Calculated properties

intermetallic Ta₃Pt₂ (I4/mmm) was studied in r2SCAN meta-GGA, where its E_form equals -0.54 eV per atom.
Ba3ScHfZrO8F (P4mm) was studied in HSE06 hybrid DFT, where its calculated bandgap energy equals 4.33 eV.
Within r²SCAN+rVV10, GdIn17As6TeSe35 (P1) (remark: the magnetic order is undecided) is found to have a magnetic moment of 0.12 μB per atom.
CsSe3S3 (P-1) was studied in r²SCAN+rVV10, where its V/N equals 30.6 A^3/atom.
Sc2WO6 (P-31m) was studied in r2SCAN meta-GGA, where its incompressibility equals 221 GPa.
NiAlCrGeO₆ (0001) (R3) was studied in r²SCAN+U, where its surface formation energy equals 1.59 J m⁻².
the bismuth hafnium telluride Bi₆Hf₉Te₁₆ (P3) was studied in r²SCAN+rVV10, where its crystal density equals 8.11 g/cm3, its decomposition energy ΔEd (compound minus competing phases) equals 58 meV per atom, its energy of cohesion equals 4.45 eV per atom and its electronic DOS g(EF) equals 0.26 per eV per atom.
Within r2SCAN meta-GGA, intermetallic ReCoNi₂ (Cmcm) is found to have a calculated bandgap energy of 0.00 eV.
Within r²SCAN+rVV10, α-lanthanum sulfide is found to have an E_form of -2.54 eV per atom. In the lab, La2S3 (Pnma) shows a formation enthalpy of -1287 kJ/mol (orthorhombic).
Within r²SCAN+D4, the (110) surface of AgBiI4 (P2/c) is found to have a surface formation energy of 0.19 J m⁻².
The (001) surface of CaYSi2 (Amm2) was studied in r2SCAN meta-GGA, where its surface formation energy equals 0.80 J m⁻².
the potassium zinc telluride K₂Zn₅Te₆ (P4̄m2) was studied in r²SCAN+rVV10, where its G-modulus equals 20 GPa and its Young modulus equals 51 GPa.
the rubidium palladium selenide Rb₂Pd₃Se₄ (Fmmm) was studied in HSE06 hybrid DFT, where its calculated Eg^dir equals 1.88 eV and its calculated band gap including spin-orbit coupling equals 1.61 eV.
Within PET-MAD, on structures that it relaxed and DFT didn't, ordered W₀.₅Mo₀.₅NiP₂ (021) (Pmmn) (remark: on (021), C next to P and W, O to W) is found to have an energy barrier for dissociating gaseous CO on the surface from a machine learning force field (MLFF), with structures optimised by the same model of 0.72 eV, an activation energy for CO* dissociation (ML potential energies and geometries) of 2.69 eV, a MLIP transition-state energy for CO dissociation on MLIP-relaxed structures of 0.72 eV and an E_ads(dissociated CO, adjacent fragments, MLIP//MLIP) of -0.13 eV.
Within r²SCAN, harmonic, Zr2Nb2C3As (P63/mmc) is found to have a min. optical phonon freq. at Γ (DFT-r2SCAN, neg. if imag.) of 63 1/cm, a r2SCAN maximum zone-center phonon frequency without the nonanalytic correction of 619 1/cm, a lowest r2SCAN vibrational frequency among modes that double the unit cell (negative for an imaginary mode) of 34 1/cm, a r2SCAN most negative phonon frequency (0 if no imaginary modes) of 0 1/cm, a highest r2SCAN phonon frequency of 624 1/cm and an average phonon frequency ⟨ω⟩ calculated with r2SCAN of 319 1/cm.
Cu21Mn3Si3O12(PO4)5 (P1) was studied in r2SCAN meta-GGA, where its incompressibility equals 72 GPa.
La₂MgSiO₆ (022̄1) (R3̄) was studied in r2SCAN meta-GGA, where its surface formation energy equals 1.46 J m⁻².
Within r²SCAN+rVV10, ordered K₁.₅Na₀.₅Zn₆O₇ (Pm) is found to have a crystal density of 5.01 g/cm3, a decomposition energy ΔEd (compound minus competing phases) of 14 meV per atom and an energy of cohesion of 3.76 eV per atom.
the barium vanadium oxide Ba₁₀V₆O₂₅ (P6̄) was studied in r2SCAN meta-GGA, where its calculated bandgap energy equals 2.62 eV.
Within a search for surface states (r²SCAN), MgGa₂GeN₄ (I4̄2m) (remark: may differ on a face or cut of like energy) is found to have a calculated in-gap extent of unoccupied surface states below the bulk CBM of 0.17 eV, a calculated intrusion of filled surface bands into the bulk gap of 0.35 eV and a calculated part of the energy gap Eg taken up by surface states of 0.52 eV.
Within r²SCAN+U+rVV10, Ni₂GeMoRe₂O₁₄ (P3̄1c) is found to have a crystal density of 5.87 g/cm3 and a decomposition energy ΔEd (compound minus competing phases) of 79 meV per atom.
TaN (Amm2) was studied in r2SCAN meta-GGA, where its incompressibility equals 337 GPa. In experiments on TaN (phase not stated), the bulk modulus is 288 GPa.
LiCa₂ICl₄ (P1̄) was studied in r2SCAN meta-GGA, where its E_form equals -2.37 eV per atom.
Within r²SCAN+rVV10, Ba₃Ge(PF₆)₈ (101) (C2) is found to have an ionization potential of 10.21 eV.